Simulation summary

DFT-HSE06 gives Zn8Pb (No. 139) a DOS near E_F (about ±0.2 eV) of 0.259 states/eV per atom.
DFT-HSE06 gives TiZnIn (P63/mmc) a DOS near E_F (about ±0.2 eV) of 0.253 states/eV per atom, a modulus of rigidity (Hill average) of 61.09 GPa, a Hill-averaged Young's modulus of 153.3 GPa, an elastic tensor component C11 of 186.3 GPa, an elastic tensor component C12 of 90.71 GPa and an elastic tensor component C13 of 46.00 GPa.
optB86b-vdW+SOC gives CuNi2In (No. 119) a DOS near E_F (about ±0.2 eV) of 0.583 states/eV per atom.
DFT (LDA) predicts that CaLaMn4As4 (P4/mmm) has a DOS near E_F (about ±0.2 eV) of 1.165 states/eV per atom, a DOS spin polarization near E_F of 17.45 % and a max. atomic spin moment m_s of 2.551 μ_B.
MS-PBEl gives FeTe3 (No. 11) a DOS near E_F (about ±0.2 eV) of 0.523 states/eV per atom.
DFT-PBEsol predicts that TiWCSi (No. 160) ((0001) biaxial strain, ε_∥ = +2.4%, ε_⊥ = 0) has a DOS near E_F (about ±0.2 eV) of 0.716 states/eV per atom, an average Fermi velocity of 3.794 10⁵ m/s, an energy difference ΔE with respect to the unstrained lattice of 17.52 meV atom⁻¹ and an average in-plane stress (tensile positive) of 8.796 GPa.
r2SCAN-L predicts that YPd2Al (No. 194) (under biaxial strain of -1% in the (0001) plane) has a DOS near E_F (about ±0.2 eV) of 0.573 states/eV per atom, an energy difference ΔE with respect to the unstrained lattice of 2.348 meV atom⁻¹ and an average in-plane stress (tensile positive) of -1.849 GPa.
BEEF-vdW gives LaRhNiSnSb (No. 129) (under biaxial strain of -2% in the (100) plane) a DOS near E_F (about ±0.2 eV) of 0.710 states/eV per atom, an energy difference ΔE with respect to the unstrained lattice of 9.873 meV atom⁻¹ and an average in-plane stress (tensile positive) of -3.789 GPa.
BEEF-vdW gives Co7Sn (No. 225) a DOS near E_F (about ±0.2 eV) of 1.329 states/eV per atom, a DOS spin polarization near E_F of -72.53 % and a max. atomic spin moment m_s of 1.801 μ_B.
DFT-r2SCAN gives Co3Ga2Zn2 (No. 166) (remark: doubtful: the average over energy may be far from the value at the Fermi level itself, and can even change the other way) a DOS near E_F (about ±0.2 eV) of 0.775 states/eV per atom.
PBEsol+SOC gives Sr2HfMoO6 (No. 225) (constrained to the Ba2HfMoO6 lattice) (remark: doubtful: the cells may be in different spin or electronic states, so their differences needn't come from the stated change) a DOS near E_F (about ±0.2 eV) of 0.393 states/eV per atom.
DFT-PBEsol predicts that Ag3Cu3Sn2 (No. 160) (pressure: 1.5 GPa) has a DOS near E_F (about ±0.2 eV) of 0.218 states/eV per atom.
DFT-PBEsol predicts that Ta9Ir (No. 12) has a DOS near E_F (about ±0.2 eV) of 0.909 states/eV per atom.
DFT-PBEsol predicts that CrHfPt6 (No. 123) has a DOS near E_F (about ±0.2 eV) of 0.981 states/eV per atom, a DOS spin polarization near E_F of 56.89 % and a max. atomic spin moment m_s of 2.754 μ_B.
MS-PBEl gives Mg5Zr3 (No. 139) a DOS near E_F (about ±0.2 eV) of 1.012 states/eV per atom.
DFT-r2SCAN gives ZrV2Te4 (C2/m) (on the lattice of TiV2Te4) a DOS near E_F (about ±0.2 eV) of 0.552 states/eV per atom, a DOS spin polarization near E_F of 48.66 % and a max. atomic spin moment m_s of 1.954 μ_B.
DFT-HSE06 gives LaNi (No. 63) a DOS near E_F (about ±0.2 eV) of 0.662 states/eV per atom and an average Fermi velocity of 4.571 10⁵ m/s.
rev-vdW-DF2 gives PdNb2Se6 (No. 12) (under biaxial strain of +1.5% in the (100) plane) a DOS near E_F (about ±0.2 eV) of 0.557 states/eV per atom, an energy difference ΔE with respect to the unstrained lattice of 1.878 meV atom⁻¹ and an average in-plane stress (tensile positive) of 0.969 GPa.
r2SCAN+rVV10 gives Ta7Cr (No. 139) a DOS near E_F (about ±0.2 eV) of 1.180 states/eV per atom.
DFT-r2SCAN gives Ta4VW5 (No. 123) a DOS near E_F (about ±0.2 eV) of 0.724 states/eV per atom.
DFT-HSE06 predicts that TbPtAs (F-43m) has a DOS near E_F (about ±0.2 eV) of 0.009 states/eV per atom and a max. atomic spin moment m_s of 5.934 μ_B.
DFT-r2SCAN gives Hf3FeIr2 (P4/mmm) (on the lattice of Hf3FeCo2) a DOS near E_F (about ±0.2 eV) of 0.468 states/eV per atom, a DOS spin polarization near E_F of 51.23 % and a max. atomic spin moment m_s of 1.663 μ_B.
optB88-vdW predicts that Ti2GaN (No. 166) has a DOS near E_F (about ±0.2 eV) of 0.461 states/eV per atom and an average Fermi velocity of 2.959 10⁵ m/s.
DFT (LDA) predicts that Hf5C4O (No. 71) has a DOS near E_F (about ±0.2 eV) of 0.185 states/eV per atom.